## CaLa2Cu2O7 (I4/mmm)
r²SCAN shifted to the HSE06 gap results
real part of the refractive index at 589 nm with the electric field perpendicular to c: 4.75
refractive index along the c axis at 589 nm: 3.66

## Li2AgBrCl2 (No. 36)
r²SCAN shifted to the HSE06 gap results
a-axis refractive index at 589 nm: 1.73
index of refraction for b-polarized light (589 nm): 1.75
refractive index along the c axis at 589 nm: 1.76

## MnNbO3F (No. 11)
r²SCAN+U shifted to the HSE06 gap results
refractive index n at 589 nm for polarisation normal to (100): 1.95
index of refraction for b-polarized light (589 nm): 2.00
refractive index along the c axis at 589 nm: 2.14

## qtz-C8H4F6N4Zn
r²SCAN+rVV10 shifted to the HSE06 gap results
real part of the refractive index at 589 nm with the electric field perpendicular to c: 1.63
refractive index along the c axis at 589 nm: 1.62

## mawsonite Cu6Fe2SnS8
r²SCAN shifted to the HSE06 gap results
real part of the refractive index at 589 nm with the electric field perpendicular to c: 4.12
refractive index along the c axis at 589 nm: 3.98

## Sr2GaAlS5 (No. 36)
r²SCAN shifted to the HSE06 gap results
a-axis refractive index at 589 nm: 2.39
index of refraction for b-polarized light (589 nm): 2.32
refractive index along the c axis at 589 nm: 2.39

## PdSe2Cl2 (No. 12)
r²SCAN+rVV10 shifted to the HSE06 gap results
index of refraction for b-polarized light (589 nm): 2.81
refractive index at 589 nm at 7° to the c axis: 3.03
RI at 589 nm (almost normal to the bc plane): 3.34

## K2CeMgSe4 (No. 10)
r²SCAN+rVV10 shifted to the HSE06 gap results
refractive index at 589 nm for light polarized nearly perpendicular to the ab plane: 2.37
index of refraction for b-polarized light (589 nm): 2.74
index of refraction at 589 nm along a principal axis tilted 9° from a: 2.85

## CsCu5S3 (Pmma)
r²SCAN shifted to the HSE06 gap results
a-axis refractive index at 589 nm: 3.46
index of refraction for b-polarized light (589 nm): 3.56
refractive index along the c axis at 589 nm: 2.69

## Bi3O2F5 (Pnma)
r²SCAN shifted to the HSE06 gap results
a-axis refractive index at 589 nm: 2.06
index of refraction for b-polarized light (589 nm): 2.04
refractive index along the c axis at 589 nm: 2.02

## Rb2K2HgBi2 (No. 166)
r²SCAN shifted to the HSE06 gap + SOC results
real part of the refractive index at 589 nm with the electric field perpendicular to c: 2.50
refractive index along the c axis at 589 nm: 4.32

## LaNpO2I2 (No. 99)
r²SCAN+rVV10 shifted to the HSE06 gap results
real part of the refractive index at 589 nm with the electric field perpendicular to c: 2.21
refractive index along the c axis at 589 nm: 2.09

## SrAgCrF6 (No. 14)
r²SCAN+U shifted to the HSE06 gap results
refractive index at 589 nm at 26° to the c axis: 1.57
index of refraction for b-polarized light (589 nm): 1.58
index of refraction at 589 nm along a principal axis tilted 29° from a: 1.58

## K2GeTeS2 (No. 12)
r²SCAN+rVV10 shifted to the HSE06 gap results
index of refraction for b-polarized light (589 nm): 2.06
index of refraction at 589 nm along a principal axis tilted 50° from a: 2.19
refractive index at 589 nm at 14° to the c axis: 2.50

## NH4VBr3 (No. 173)
r²SCAN+U+rVV10 shifted to the HSE06 gap results
real part of the refractive index at 589 nm with the electric field perpendicular to c: 1.85
refractive index along the c axis at 589 nm: 1.88

## CaBi2GaO6 (No. 146)
r²SCAN shifted to the HSE06 gap results
real part of the refractive index at 589 nm with the electric field perpendicular to c: 2.56
refractive index along the c axis at 589 nm: 2.23